| Crystal | Symmetry | System | Theory | Remark | Result |
|---|---|---|---|---|---|
| hexagonal TiB2 | P6/mmm | Ge interstitial migration | optB86b-vdW on r2SCAN geometries | not checked against measurements; may not be converged with the cell's size | formation energy of the highest transition state for Ge migration, referenced to bulk Ge 13.01 eV |
| Nb | Im-3m | Mn migration by the interstitial mechanism | PBEsol on r2SCAN geometries | not checked against measurements; a lower path may be missing | formation energy of the highest transition state for Mn migration, referenced to bulk Mn 2.66 eV |